Relaxed structures from a DFT study of interstitial H near the interface of HfO2 on Ge(001)

They can include metastable forms and reference structures, such as a clean host or a free molecule. Learned potentials proposed many of the starting structures, and made any amorphous part.

A periodic cell (Ge88H5Hf37O86, charge +1), relaxed in r2SCAN:
216
Lattice="11.3521 0 0 0 11.3521 0 -0.0988 -0.4446 27.7928" pbc="T T T"
Ge 11.092 8.845 0.384
Ge 0.423 2.475 0.469
Ge 8.222 5.546 0.502
Ge 5.907 7.978 0.476
Ge 2.72 0.044 0.581
Ge 8.761 0.03 0.642
Ge 3.366 5.024 0.649
Ge 5.174 3.249 0.654
Ge 9.87 7.063 1.644
Ge 7.118 9.817 1.701
Ge 4.26 1.369 1.907
Ge 1.512 4.121 1.932
Ge 4.243 6.928 1.927
Ge 1.324 9.92 1.937
Ge 10.126 1.426 2.034
Ge 7.006 4.12 2.02
Ge 11.312 5.618 3.138
Ge 2.811 8.446 3.245
Ge 8.525 8.44 3.227
Ge 5.708 11.228 3.2
Ge 8.546 2.761 3.349
Ge 2.782 2.636 3.399
Ge 5.728 5.667 3.42
Ge 0.033 11.282 3.485
Ge 4.487 3.92 4.569
Ge 1.343 7.038 4.625
Ge 7.165 1.225 4.685
Ge 9.941 4.249 4.712
Ge 4.26 9.864 4.679
Ge 7.144 7.085 4.785
Ge 9.903 9.818 4.752
Ge 1.435 1.317 4.913
H 3.567 4.724 5.678
Ge -0.021 8.412 6.142
Ge 5.79 2.633 6.159
Ge 11.323 2.804 6.185
Ge 8.54 5.643 6.178
Ge 5.674 8.484 6.153
Ge 2.886 11.232 6.218
Ge 8.522 11.229 6.175
Ge 2.57 5.834 6.373
Ge 4.295 1.329 7.613
Ge 9.901 1.348 7.587
Ge 7.108 4.179 7.553
Ge 9.938 7.036 7.63
Ge 4.253 7.09 7.618
Ge 1.405 9.816 7.576
Ge 7.09 9.872 7.614
Ge 1.349 4.185 7.68
Ge -0.018 -0.098 8.972
Ge 5.697 -0.077 9.048
Ge 2.868 2.777 9.011
Ge 8.51 2.791 9.014
Ge 5.643 5.575 8.966
Ge 8.526 8.478 9.035
Ge 11.313 5.623 9.082
Ge 2.786 8.439 9.052
Ge 1.41 1.323 10.35
Ge 7.119 1.362 10.437
Ge 7.072 7.013 10.351
Ge 4.235 9.85 10.413
Ge 4.242 4.212 10.471
Ge 9.945 4.165 10.473
Ge 1.365 7.038 10.509
Ge 9.955 9.884 10.504
Ge 2.804 -0.072 11.776
Ge 0.037 2.684 11.835
Ge 5.688 2.758 11.842
Ge 8.521 5.668 11.78
Ge 5.629 8.38 11.776
Ge 8.581 0.027 11.898
Ge 2.74 5.574 11.9
Ge -0.002 8.469 11.999
Ge 7.053 9.907 13.081
Ge 4.163 1.371 13.187
Ge 7.28 4.086 13.16
Ge 1.321 4.146 13.327
Ge 4.192 6.977 13.252
Ge 10.05 1.344 13.432
Ge 9.894 6.998 13.376
Ge 1.484 9.933 13.354
Ge 5.886 5.632 14.314
Ge 5.509 -0.178 14.448
Ge 9.124 3.286 14.625
Ge 10.812 5.095 14.57
Ge 8.182 8.354 14.553
Ge 3.184 8.735 14.638
Ge 2.623 2.552 14.692
O 6.755 7.215 14.703
Ge 0.271 0.087 14.918
O 4.382 10 15.236
O 1.482 1.35 15.53
H 6.329 0.475 15.573
O 5.827 5.189 16.024
H 11.262 5.343 15.998
O 3.553 2.859 16.113
O 2.567 8.461 16.229
O 8.715 2.994 16.326
O 7.984 8.803 16.256
O 10.874 10.8 16.339
O 2.983 5.637 16.352
O 8.447 5.919 16.665
Hf 6.556 7.104 16.864
O -0.013 7.914 17.021
O 4.936 8.059 17.186
O 4.308 0.534 17.333
Hf 1.81 6.902 17.43
O 8.061 0.489 17.482
O 5.768 3.019 17.505
Hf 7.479 4.167 17.473
Hf 3.968 4.405 17.544
O 2.061 10.645 17.535
Hf 3.999 9.804 17.57
Hf 2.406 1.306 17.73
O 0.236 5.643 17.913
Hf 6.19 1.095 17.962
Hf 0.23 9.712 18.046
O 2.179 3.331 18.093
Hf 9.805 6.719 18.193
Hf 8.15 9.815 18.155
O 6.087 10.269 18.197
O 5.815 5.616 18.365
Hf 9.716 1.547 18.497
O 7.588 7.697 18.523
O 0.481 1.202 18.576
O 9.841 10.894 18.836
O 2.783 5.676 18.889
O 1.851 8.331 18.895
O 9.839 8.617 18.853
O 8.017 2.698 18.976
O 10.441 3.47 18.962
O 8.301 5.244 18.968
Hf 0.884 4.27 19.285
O 3.937 9.886 19.581
O 2.867 1.118 19.753
O 5.74 0.963 19.86
O 4.23 3.756 19.855
Hf 6.764 6.428 19.936
O 0.565 10.216 20.067
O 7.738 10.177 20.13
O 10.218 6.132 20.168
Hf 9.049 4.013 20.464
O 5.95 8.155 20.509
O 10.069 1.371 20.602
Hf 5.735 10.234 20.578
Hf 0.978 0.86 20.67
O 1.25 2.881 20.816
Hf 3.392 5.431 20.844
Hf 2.406 9.098 20.754
Hf 4.416 2.084 20.885
Hf 9.578 10.383 20.946
O 1.234 5.449 21.01
O 7.835 5.423 21.337
O 3.338 7.356 21.327
O 5.356 5.775 21.475
O 10.448 3.925 21.905
Hf 10.972 6.748 21.923
O 9.537 8.57 21.898
O 4.17 9.544 22.043
O 2.013 10.841 21.991
O 8.056 3.003 22.057
O 0.895 8.318 22.134
O 5.43 0.318 22.221
O 10.896 -0.142 22.363
O 8.367 0.133 22.352
Hf 5.158 7.756 22.399
O 3.213 1.748 22.474
O 5.337 3.139 22.483
O 3.037 4.399 22.536
Hf 1.009 3.896 22.616
Hf 9.668 1.828 22.724
O 6.747 9.214 22.719
Hf 6.768 4.484 22.768
Hf 3.651 -0.125 23.291
O 9.533 6.44 23.342
O 0.364 2.04 23.36
O 6.773 6.693 23.375
Hf 0.602 9.874 23.448
O 0.629 5.726 23.528
Hf 8.384 8.205 23.636
Hf 6.813 -0.185 23.726
Hf 3.861 3.201 23.963
O 4.599 7.473 24.328
O 2.438 9.87 24.306
O 9.584 3.405 24.418
O 10.332 9.057 24.434
O 9.281 0.982 24.605
O 5.005 10.422 24.619
O 6.714 1.632 24.732
O 1.867 3.693 24.658
O 7.412 4.525 24.728
O 4.916 4.715 24.759
O 3.109 1.396 24.916
O 7.972 9.883 24.888
Hf 9.402 5.385 25.045
O 0.292 -0.139 25.13
Hf 1.136 1.725 25.208
Hf 6.098 6.299 25.28
Hf 1.457 5.733 25.43
O 8.14 6.989 25.467
Hf 3.693 8.873 25.54
Hf 8.255 2.465 25.603
Hf 9.715 10.635 25.574
O 2.187 7.527 25.692
O 11.017 5.743 26.174
O 11.203 2.468 26.644
O 5.263 7.816 26.637
O 8.659 4.116 26.948
O 2.635 4.945 26.893
H 0.331 8.058 26.865
O 8.508 0.595 26.984
H 5.548 2.412 27.034
O 3.411 9.923 27.247
O 1.588 0.877 27.59
O 6.713 6.054 27.62
O 9.869 9.778 27.578

A periodic cell (Ge88H5Hf37O86, charge +1), relaxed in r2SCAN:
216
Lattice="11.3521 0 0 0 11.3521 0 -0.0988 -0.4446 27.7928" pbc="T T T"
Ge 11.075 8.856 0.389
Ge 0.392 2.486 0.459
Ge 8.198 5.555 0.512
Ge 5.899 8.003 0.47
Ge 8.746 0.043 0.644
Ge 2.707 0.07 0.587
Ge 5.148 3.271 0.656
Ge 3.34 5.047 0.655
Ge 9.848 7.076 1.646
Ge 7.102 9.836 1.708
Ge 4.243 1.402 1.922
Ge 1.469 4.136 1.918
Ge 4.23 6.964 1.914
Ge 1.31 9.937 1.933
Ge 10.107 1.439 2.041
Ge 6.975 4.127 2.029
Ge 11.301 5.652 3.142
Ge 2.78 8.454 3.246
Ge 8.51 8.452 3.231
Ge 5.675 11.237 3.204
Ge 2.746 2.662 3.396
Ge 8.536 2.79 3.354
Ge 5.709 5.69 3.409
Ge 0.021 11.291 3.487
Ge 3.994 4.403 4.556
Ge 7.157 1.23 4.666
Ge 9.944 4.263 4.715
Ge 1.333 7.047 4.654
Ge 4.244 9.859 4.683
Ge 7.12 7.103 4.786
Ge 9.893 9.826 4.755
Ge 1.414 1.336 4.916
H 4.897 3.484 5.589
Ge 11.319 8.422 6.143
Ge 11.319 2.815 6.199
Ge 2.717 5.682 6.159
Ge 8.538 5.657 6.168
Ge 5.657 8.482 6.168
Ge 2.871 11.233 6.209
Ge 8.513 11.236 6.182
Ge 5.938 2.485 6.385
Ge 9.91 1.344 7.592
Ge 1.416 4.203 7.612
Ge 7.165 4.205 7.619
Ge 4.225 7.029 7.558
Ge 9.95 7.029 7.632
Ge 1.407 9.806 7.577
Ge 7.095 9.857 7.617
Ge 4.272 1.264 7.684
Ge -0.009 -0.108 8.975
Ge 2.862 2.781 9.014
Ge 0.01 5.605 9.043
Ge 5.634 5.584 8.969
Ge 2.8 8.398 9.02
Ge 8.536 8.466 9.038
Ge 5.713 -0.124 9.089
Ge 8.549 2.776 9.051
Ge 1.413 1.319 10.353
Ge 7.075 7.01 10.354
Ge 4.226 9.804 10.418
Ge 7.123 1.355 10.452
Ge 4.249 4.206 10.474
Ge 9.993 4.173 10.471
Ge 1.371 7.032 10.499
Ge 9.959 9.88 10.507
Ge 2.809 -0.087 11.769
Ge 0.051 2.679 11.845
Ge 8.539 5.664 11.77
Ge 5.633 8.364 11.791
Ge 8.588 0.021 11.907
Ge 5.691 2.755 11.851
Ge 2.744 5.571 11.897
Ge 0.004 8.462 11.995
Ge 7.057 9.901 13.085
Ge 4.165 1.359 13.184
Ge 7.296 4.084 13.154
Ge 1.333 4.145 13.332
Ge 4.195 6.963 13.263
Ge 10.057 1.342 13.438
Ge 9.901 6.994 13.376
Ge 1.488 9.926 13.353
Ge 5.9 5.626 14.314
Ge 5.512 -0.184 14.45
Ge 9.132 3.284 14.63
Ge 10.82 5.093 14.571
Ge 8.189 8.35 14.557
Ge 3.187 8.729 14.642
Ge 2.63 2.546 14.692
O 6.76 7.214 14.703
Ge 0.276 0.083 14.919
O 4.381 9.998 15.237
O 1.486 1.347 15.531
H 6.329 0.473 15.576
O 5.838 5.185 16.024
H 11.267 5.342 16.001
O 3.555 2.862 16.114
O 2.563 8.465 16.232
O 8.717 2.997 16.331
O 7.984 8.805 16.257
O 10.874 10.8 16.339
O 2.985 5.643 16.356
O 8.448 5.924 16.666
Hf 6.554 7.107 16.864
O -0.017 7.916 17.022
O 4.934 8.064 17.182
O 4.303 0.538 17.334
Hf 1.807 6.906 17.432
O 8.056 0.493 17.483
O 5.764 3.023 17.51
Hf 7.476 4.171 17.472
Hf 3.965 4.407 17.548
O 2.057 10.648 17.54
Hf 3.996 9.808 17.57
Hf 2.402 1.308 17.734
O 0.232 5.646 17.915
Hf 6.185 1.099 17.964
Hf 0.225 9.714 18.048
O 2.176 3.335 18.093
Hf 9.801 6.723 18.193
Hf 8.146 9.82 18.156
O 6.082 10.273 18.198
O 5.807 5.622 18.364
Hf 9.71 1.553 18.497
O 7.581 7.702 18.525
O 0.475 1.209 18.578
O 9.835 10.9 18.839
O 2.777 5.679 18.892
O 1.844 8.334 18.898
O 9.833 8.622 18.851
O 8.012 2.702 18.978
O 10.434 3.477 18.964
O 8.292 5.249 18.968
Hf 0.88 4.272 19.285
O 3.932 9.889 19.582
O 2.861 1.124 19.757
O 5.733 0.968 19.863
O 4.224 3.762 19.86
Hf 6.755 6.434 19.937
O 0.561 10.223 20.068
O 7.731 10.182 20.131
O 10.209 6.139 20.17
Hf 9.042 4.021 20.464
O 5.942 8.161 20.512
O 10.062 1.377 20.604
Hf 5.728 10.24 20.581
Hf 0.97 0.867 20.672
O 1.243 2.887 20.819
Hf 3.384 5.437 20.847
Hf 2.399 9.105 20.755
Hf 4.411 2.09 20.89
Hf 9.569 10.393 20.949
O 1.226 5.455 21.009
O 7.828 5.432 21.338
O 3.33 7.363 21.328
O 5.348 5.782 21.477
O 10.439 3.933 21.908
Hf 10.963 6.756 21.924
O 9.529 8.579 21.9
O 4.161 9.553 22.045
O 2.004 10.849 21.993
O 8.047 3.012 22.056
O 0.887 8.326 22.134
O 5.421 0.328 22.222
O 10.888 -0.135 22.365
O 8.357 0.143 22.353
Hf 5.148 7.764 22.401
O 3.204 1.758 22.476
O 5.329 3.148 22.49
O 3.028 4.408 22.54
Hf 1 3.905 22.617
Hf 9.657 1.837 22.725
O 6.737 9.225 22.72
Hf 6.761 4.493 22.768
Hf 3.641 -0.115 23.293
O 9.524 6.449 23.346
O 0.353 2.048 23.36
O 6.762 6.704 23.377
Hf 0.593 9.881 23.45
O 0.624 5.738 23.526
Hf 8.374 8.215 23.637
Hf 6.803 -0.174 23.729
Hf 3.85 3.212 23.968
O 4.585 7.486 24.329
O 2.429 9.879 24.308
O 9.569 3.417 24.419
O 10.322 9.065 24.437
O 9.273 0.99 24.607
O 4.996 10.434 24.622
O 6.708 1.641 24.736
O 1.853 3.702 24.66
O 7.398 4.538 24.73
O 4.898 4.727 24.771
O 3.097 1.405 24.918
O 7.963 9.893 24.89
Hf 9.387 5.396 25.05
O 0.284 -0.133 25.132
Hf 1.123 1.733 25.208
Hf 6.084 6.311 25.281
Hf 1.447 5.747 25.429
O 8.128 7.001 25.468
Hf 3.683 8.889 25.546
Hf 8.249 2.472 25.609
Hf 9.706 10.644 25.576
O 2.18 7.539 25.702
O 11.006 5.752 26.172
O 11.166 2.465 26.633
O 5.263 7.844 26.63
O 2.617 4.95 26.892
H 0.308 8.068 26.867
O 8.495 0.607 26.985
H 5.526 2.428 27.04
O 8.638 4.127 26.956
O 3.401 9.951 27.25
O 1.573 0.901 27.59
O 6.695 6.07 27.623
O 9.853 9.791 27.581

A periodic cell (Ge88H5Hf37O86, charge +1), relaxed in r2SCAN:
216
Lattice="11.3521 0 0 0 11.3521 0 -0.0988 -0.4446 27.7928" pbc="T T T"
Ge 11.107 8.859 0.362
Ge 0.425 2.487 0.472
Ge 8.208 5.548 0.51
Ge 5.899 7.982 0.477
Ge 8.763 0.042 0.638
Ge 2.726 0.065 0.588
Ge 5.17 3.283 0.64
Ge 3.352 5.04 0.649
Ge 9.893 7.063 1.605
Ge 7.117 9.831 1.682
Ge 4.252 1.424 1.903
Ge 1.516 4.118 1.947
Ge 4.246 6.93 1.934
Ge 1.328 9.928 1.931
Ge 10.12 1.44 2.033
Ge 6.981 4.139 2.039
Ge 11.324 5.637 3.128
Ge 2.795 8.429 3.235
Ge 8.56 8.454 3.176
Ge 5.716 11.281 3.155
Ge 8.536 2.78 3.344
Ge 2.826 2.697 3.441
Ge 5.663 5.631 3.455
Ge 0.037 11.291 3.473
Ge 4.235 9.93 4.604
Ge 7.115 1.289 4.684
Ge 9.946 4.257 4.703
Ge 1.371 7.004 4.651
Ge 7.191 7.057 4.692
Ge 9.909 9.825 4.736
Ge 4.257 4.144 4.8
Ge 1.441 1.332 4.888
Ge 5.913 8.719 5.918
Ge 8.524 -0.075 6.14
Ge 5.701 2.705 6.141
Ge 2.729 5.529 6.095
Ge -0.02 8.394 6.123
Ge 11.321 2.793 6.175
Ge 8.535 5.642 6.173
Ge 2.881 11.242 6.215
H 4.905 7.757 6.835
Ge 7.1 4.159 7.539
Ge 4.299 1.329 7.611
Ge 9.908 1.351 7.58
Ge 1.387 4.172 7.624
Ge 9.949 7.022 7.617
Ge 1.398 9.8 7.552
Ge 7.152 9.923 7.638
Ge 3.962 6.763 7.787
Ge -0.019 -0.115 8.96
Ge 5.683 -0.085 9.046
Ge 2.85 2.751 9.003
Ge 8.505 2.779 9.004
Ge 5.659 5.511 9.016
Ge -0.016 5.592 9.04
Ge 8.54 8.453 9.032
Ge 2.719 8.413 9.079
Ge 1.399 1.305 10.348
Ge 7.111 1.351 10.436
Ge 9.954 4.154 10.448
Ge 7.062 7.012 10.356
Ge 4.232 9.812 10.397
Ge 4.223 4.16 10.496
Ge 1.316 7.008 10.535
Ge 9.953 9.873 10.503
Ge 2.796 -0.1 11.759
Ge 0.026 2.669 11.83
Ge 8.524 5.652 11.765
Ge 5.618 8.364 11.785
Ge 8.576 0.016 11.893
Ge 5.68 2.726 11.864
Ge 2.727 5.554 11.903
Ge -0.028 8.453 12.019
Ge 7.048 9.897 13.078
Ge 4.147 1.336 13.189
Ge 7.277 4.077 13.154
Ge 1.309 4.127 13.327
Ge 4.178 6.955 13.255
Ge 10.041 1.331 13.432
Ge 9.874 6.978 13.387
Ge 1.479 9.918 13.353
Ge 5.88 5.618 14.314
Ge 5.502 -0.198 14.451
Ge 9.113 3.272 14.626
Ge 10.803 5.077 14.574
Ge 8.167 8.34 14.555
Ge 3.177 8.719 14.639
Ge 2.614 2.535 14.688
O 6.733 7.209 14.703
Ge 0.264 0.075 14.917
O 4.385 9.972 15.24
O 1.471 1.339 15.532
H 6.321 0.465 15.572
O 5.817 5.178 16.024
H 11.253 5.324 16.003
O 3.551 2.855 16.101
O 2.555 8.454 16.228
O 8.7 2.986 16.326
O 2.973 5.631 16.348
O 7.966 8.797 16.254
O 10.864 10.786 16.336
O 8.433 5.912 16.664
Hf 6.542 7.096 16.867
O -0.021 7.905 17.019
O 4.916 8.041 17.2
O 4.294 0.524 17.327
Hf 1.801 6.895 17.429
O 8.051 0.484 17.484
O 5.756 3.01 17.506
Hf 7.466 4.16 17.477
Hf 3.958 4.397 17.539
O 2.049 10.636 17.535
Hf 3.988 9.792 17.573
Hf 2.395 1.295 17.734
O 0.226 5.635 17.914
Hf 6.175 1.084 17.958
Hf 0.219 9.702 18.046
O 2.171 3.323 18.084
Hf 9.794 6.71 18.192
Hf 8.14 9.809 18.156
O 6.075 10.26 18.189
O 5.806 5.606 18.365
Hf 9.704 1.543 18.501
O 7.574 7.692 18.523
O 0.469 1.197 18.576
O 9.826 8.61 18.842
O 9.83 10.889 18.84
O 2.773 5.667 18.885
O 1.843 8.325 18.894
O 8.008 2.696 18.98
O 10.43 3.467 18.962
O 8.29 5.24 18.968
Hf 0.878 4.259 19.282
O 3.928 9.882 19.584
O 2.856 1.112 19.753
O 5.727 0.955 19.857
O 4.218 3.751 19.853
Hf 6.752 6.424 19.937
O 0.559 10.211 20.066
O 7.725 10.173 20.128
O 10.205 6.132 20.17
Hf 9.039 4.012 20.466
O 5.939 8.151 20.511
O 10.057 1.368 20.602
Hf 5.724 10.23 20.584
Hf 0.966 0.855 20.671
O 1.239 2.875 20.816
Hf 3.381 5.428 20.841
Hf 2.395 9.095 20.755
Hf 4.407 2.081 20.885
O 1.223 5.445 21.005
Hf 9.562 10.388 20.951
O 7.824 5.421 21.338
O 3.327 7.352 21.326
O 5.344 5.772 21.475
O 10.438 3.92 21.906
Hf 10.962 6.749 21.923
O 9.527 8.572 21.896
O 4.157 9.542 22.046
O 2.003 10.84 21.991
O 8.046 3.004 22.06
O 0.886 8.319 22.135
O 5.419 0.318 22.22
O 10.889 -0.138 22.361
O 8.356 0.134 22.35
Hf 5.145 7.754 22.4
O 3.202 1.749 22.473
O 5.328 3.137 22.48
O 3.028 4.396 22.531
Hf 1.001 3.896 22.616
Hf 9.66 1.834 22.726
O 6.735 9.217 22.716
Hf 6.755 4.485 22.77
Hf 3.64 -0.123 23.293
O 9.524 6.442 23.343
O 0.354 2.045 23.365
O 6.762 6.695 23.374
Hf 0.594 9.877 23.45
O 0.621 5.727 23.523
Hf 8.372 8.208 23.634
Hf 6.803 -0.18 23.728
Hf 3.852 3.202 23.961
O 4.59 7.482 24.331
O 2.428 9.878 24.311
O 9.574 3.41 24.422
O 10.321 9.062 24.431
O 9.263 0.987 24.602
O 4.996 10.425 24.62
O 6.699 1.637 24.73
O 1.862 3.697 24.658
O 7.401 4.528 24.732
O 4.908 4.721 24.748
O 3.103 1.4 24.917
O 7.961 9.886 24.887
Hf 9.39 5.389 25.047
O 0.28 -0.133 25.127
Hf 1.129 1.729 25.213
Hf 6.087 6.305 25.282
Hf 1.447 5.74 25.428
O 8.128 6.995 25.463
Hf 3.685 8.882 25.546
Hf 8.239 2.472 25.604
Hf 9.704 10.642 25.57
O 2.177 7.536 25.687
O 11.006 5.754 26.171
O 11.204 2.483 26.647
O 5.249 7.818 26.64
H 0.35 8.097 26.838
O 2.62 4.961 26.893
O 8.501 0.603 26.979
H 5.554 2.448 27.023
O 8.642 4.116 26.955
O 3.411 9.938 27.251
O 1.574 0.875 27.587
O 6.71 6.065 27.617
O 9.87 9.79 27.571

A periodic cell (Ge88H5Hf37O86, net moment 1 μB), relaxed in r2SCAN:
216
Lattice="11.3521 0 0 0 11.3521 0 -0.0988 -0.4446 27.7928" pbc="T T T"
Ge 11.059 8.848 0.383
Ge 0.413 2.491 0.472
Ge 8.168 5.547 0.493
Ge 5.878 7.976 0.473
Ge 8.739 0.042 0.646
Ge 2.703 0.057 0.568
Ge 5.154 3.249 0.66
Ge 3.338 5.022 0.668
Ge 9.812 7.067 1.608
Ge 7.101 9.816 1.703
Ge 4.248 1.357 1.898
Ge 4.234 6.921 1.938
Ge 1.308 9.926 1.921
Ge 10.109 1.437 2.035
Ge 1.499 4.109 1.962
Ge 6.97 4.132 2.038
Ge 11.263 5.634 3.09
Ge 2.789 8.44 3.234
Ge 8.506 8.436 3.222
Ge 5.692 11.229 3.198
Ge 8.522 2.774 3.349
Ge 2.818 2.64 3.406
Ge 5.667 5.635 3.459
Ge 0.019 11.278 3.476
Ge 1.298 7.018 4.578
Ge 7.102 1.28 4.694
Ge 4.255 4.094 4.733
Ge 9.94 4.25 4.706
Ge 4.245 9.859 4.678
Ge 7.119 7.077 4.77
Ge 9.887 9.822 4.751
Ge 1.426 1.326 4.888
Ge 2.416 5.24 5.757
Ge 5.701 2.717 6.148
Ge -0.018 8.402 6.131
Ge 8.494 -0.091 6.151
Ge 11.295 2.772 6.186
Ge 8.532 5.646 6.166
Ge 5.707 8.517 6.151
Ge 2.877 11.243 6.207
H 3.435 6.313 6.786
Ge 7.11 4.175 7.549
Ge 4.303 1.329 7.609
Ge 9.892 1.326 7.583
Ge 1.357 4.153 7.624
Ge 9.944 7.033 7.617
Ge 1.42 9.803 7.562
Ge 7.114 9.893 7.606
Ge 4.4 7.19 7.741
Ge -0.007 -0.114 8.96
Ge 5.708 -0.073 9.042
Ge 2.871 2.775 8.992
Ge 8.52 2.789 9.003
Ge 0.005 5.623 9.034
Ge 5.709 5.582 9.008
Ge 8.543 8.482 9.027
Ge 2.807 8.46 9.067
Ge 1.419 1.322 10.34
Ge 7.126 1.37 10.432
Ge 9.977 4.176 10.441
Ge 7.115 7.024 10.38
Ge 4.246 9.871 10.426
Ge 4.252 4.215 10.458
Ge 1.381 7.038 10.496
Ge 9.97 9.882 10.502
Ge 2.816 -0.052 11.784
Ge 0.043 2.683 11.819
Ge 5.697 2.767 11.839
Ge 8.573 5.677 11.783
Ge 5.642 8.388 11.777
Ge 8.59 0.03 11.889
Ge 2.753 5.574 11.891
Ge 0.016 8.466 11.995
Ge 7.305 4.095 13.143
Ge 7.067 9.913 13.083
Ge 4.18 1.385 13.197
Ge 4.205 6.978 13.247
Ge 1.333 4.14 13.313
Ge 10.058 1.347 13.423
Ge 9.928 7 13.393
Ge 1.496 9.937 13.351
Ge 5.908 5.634 14.302
Ge 5.519 -0.176 14.451
Ge 9.134 3.287 14.62
Ge 10.834 5.084 14.571
Ge 8.201 8.357 14.552
Ge 3.191 8.735 14.635
Ge 2.629 2.552 14.692
O 6.77 7.22 14.701
Ge 0.273 0.085 14.912
O 4.389 10.002 15.239
O 1.483 1.349 15.53
H 6.331 0.474 15.585
O 5.848 5.189 16.015
H 11.291 5.315 16
O 3.535 2.853 16.135
O 2.576 8.461 16.231
O 8.717 2.997 16.325
O 7.988 8.806 16.257
O 10.875 10.802 16.338
O 2.991 5.637 16.361
O 8.456 5.924 16.666
Hf 6.561 7.107 16.856
O -0.008 7.914 17.015
O 4.943 8.062 17.186
O 4.306 0.538 17.335
Hf 1.813 6.905 17.43
O 8.061 0.489 17.481
O 5.766 3.021 17.502
Hf 7.479 4.17 17.463
O 2.061 10.648 17.534
Hf 3.965 4.402 17.555
Hf 3.999 9.806 17.563
Hf 2.405 1.312 17.72
O 0.238 5.647 17.919
Hf 6.189 1.098 17.96
Hf 0.228 9.713 18.041
O 2.174 3.334 18.108
Hf 9.805 6.717 18.19
Hf 8.149 9.815 18.152
O 6.085 10.272 18.194
O 5.81 5.617 18.36
Hf 9.712 1.548 18.495
O 7.585 7.698 18.522
O 0.477 1.203 18.571
O 9.837 8.617 18.84
O 9.836 10.895 18.84
O 2.781 5.679 18.896
O 1.849 8.331 18.894
O 8.012 2.698 18.971
O 10.436 3.473 18.96
O 8.297 5.243 18.963
Hf 0.877 4.274 19.293
O 3.932 9.886 19.577
O 2.863 1.123 19.751
O 5.736 0.965 19.858
O 4.229 3.757 19.859
Hf 6.758 6.43 19.929
O 0.565 10.216 20.062
O 7.731 10.175 20.128
O 10.215 6.13 20.17
Hf 9.044 4.014 20.462
O 5.94 8.156 20.502
O 10.059 1.375 20.598
Hf 5.728 10.235 20.576
Hf 0.974 0.86 20.66
O 1.239 2.879 20.822
Hf 3.386 5.431 20.85
Hf 2.401 9.1 20.753
Hf 4.412 2.083 20.89
O 1.229 5.449 21.014
Hf 9.565 10.392 20.951
O 7.832 5.43 21.331
O 3.331 7.356 21.327
O 5.351 5.777 21.471
O 10.44 3.924 21.907
Hf 10.967 6.745 21.929
O 9.53 8.575 21.897
O 8.045 3.008 22.046
O 4.163 9.547 22.039
O 2.006 10.844 21.984
O 0.886 8.32 22.132
O 5.42 0.323 22.215
O 8.357 0.138 22.347
O 10.892 -0.132 22.359
Hf 5.153 7.759 22.397
O 3.203 1.751 22.472
O 5.329 3.145 22.489
O 3.03 4.397 22.538
Hf 1.003 3.893 22.625
Hf 9.659 1.837 22.73
O 6.739 9.219 22.71
Hf 6.762 4.492 22.76
Hf 3.64 -0.12 23.291
O 9.526 6.44 23.348
O 0.346 2.05 23.382
O 6.763 6.698 23.371
Hf 0.589 9.879 23.447
O 0.625 5.722 23.525
Hf 8.373 8.203 23.636
Hf 6.802 -0.184 23.726
Hf 3.853 3.202 23.973
O 4.584 7.472 24.318
O 2.425 9.876 24.297
O 9.548 3.403 24.415
O 10.32 9.061 24.431
O 9.261 0.978 24.601
O 4.997 10.423 24.61
O 6.694 1.632 24.727
O 1.864 3.69 24.665
O 7.381 4.535 24.719
O 4.881 4.721 24.783
O 3.106 1.394 24.915
O 7.96 9.883 24.884
O 0.277 -0.138 25.128
Hf 9.374 5.382 25.055
Hf 1.13 1.721 25.23
Hf 6.074 6.303 25.285
Hf 1.444 5.728 25.439
O 8.124 6.995 25.463
Hf 3.672 8.87 25.537
Hf 8.234 2.454 25.612
Hf 9.701 10.637 25.577
O 2.173 7.525 25.674
O 10.996 5.74 26.165
O 11.185 2.478 26.641
O 5.242 7.832 26.628
O 8.624 4.118 26.937
O 2.597 4.954 26.914
H 0.283 8.069 26.855
O 8.486 0.605 26.976
H 5.539 2.44 27.035
O 3.372 9.929 27.219
O 1.572 0.892 27.566
O 6.662 6.044 27.585
O 9.849 9.798 27.571
